First-principles data

## wurtzite GaN (space group P6₃mc), Ni substitutional on Ga, q = -1, 2 unpaired spins
r2SCAN results
minimum principal value of the onsite force-constant tensor Φ_ii of the nickel atom: 10.6 eV/Å²
on-site force constant of Ni along the intermediate principal axis: 11.4 eV/Å²
largest eigenvalue of the on-site force-constant matrix of Ni: 11.7 eV/Å²